Computed values

With DFT (PBEsol), we obtain for HfCoNi2Si4 (Pm) an enthalpy of formation of -0.5 eV/atom.